Simulation summary

- cesium cerium selenide (Cs2Ce2Se5) (space group Cmce): r2SCAN+rVV10 conduction-band effective mass along c 22 m_e, electron effective mass along [010] 22 m_e